DFT results

At the PET-OMAD-S (machine-learned potential) level, the (001) facet of B1 PbTe (thickness t = 9.7 Å) shows a surface energy of 0.25 J/m2. At the r2SCAN level, the (110) facet of Hf1 O4 Zr1 (I4$_{1}$/a, No. 88) (thickness t = 7.1 Å) (remark: doubtful: it includes the strain energy of another functional's geometry) shows a surface energy of 1.25 J/m2. According to PBE+D3, the (11-20) facet of Ag1 Cd1 (P-6m2, No. 187) (thickness t = 9.0 Å) (remark: doubtful: it includes the strain energy of another functional's geometry) has a surface energy of 1.19 J/m2. According to PBEsol, the (100) facet of As1 B1 In2 P2 (I-4m2, No. 119) (thickness t = 3.8 Å) has a surface energy of 0.46 J/m2. At the PBE level, the (111) facet of antifluorite Li$_{2}$S (thickness t = 9.9 Å) shows a surface energy of 0.33 J/m2. According to r2SCAN, the (100) facet of N1 Ta1 V1 (P4/nmm, No. 129) (thickness t = 6.1 Å) (remark: doubtful: it includes the strain energy of another functional's geometry) has a surface energy of 3.12 J/m2. At the PET-OMat-S (machine-learned potential) level, the (10-10) facet of NiAs-type CrSb (thickness t = 6.8 Å) shows a surface energy of 0.90 J/m2. According to LDA, the (10-10) surface of Zr3CN2 (P-3m1) (5.6 Å film) (remark: doubtful: it includes the strain energy of another functional's geometry) has a surface energy of 3.28 J/m2. At the PBEsol level, the (101) facet of Co1 Ni1 Si4 (P4/mmm, No. 123) (thickness t = 6.2 Å) shows a surface energy of 1.50 J/m2. At the PBE level, the (110) facet of Ge1 Si1 Ti1 (F222, No. 22) (thickness t = 4.3 Å) shows a surface energy of 1.65 J/m2. According to PBE, the (110) facet of Ni1 Pt1 Si2 (P4mm, No. 99) (thickness t = 4.6 Å) (remark: doubtful: it includes the strain energy of another functional's geometry) has a surface energy of 0.72 J/m2. At the EAM (force field) level, the (10-11) facet of Al3 Ni2 (R-3m, No. 166) (thickness t = 4.7 Å) shows a surface energy of 1.65 J/m2. According to r2SCAN, the (10-10) facet of wurtzite MgSe (thickness t = 14.6 Å) (remark: doubtful: it includes the strain energy of another functional's geometry) has a surface energy of 0.51 J/m2. At the PET-MAD-S 1.6 (machine-learned potential) level, the (11-20) facet of Ag1 Br2 Cu1 (R3m, No. 160) (thickness t = 4.2 Å) shows a surface energy of 0.11 J/m2. At the PBE level, the (10-10) facet of C3 Hf2 Zr1 (P-3m1, No. 164) (thickness t = 11.4 Å) shows a surface energy of 3.83 J/m2. According to MACE-MPA-0 (machine-learned potential), the (111) facet of L12 Ni$_{3}$Mn (Pm-3m, No. 221) (thickness t = 4.0 Å) has a surface energy of 1.71 J/m2.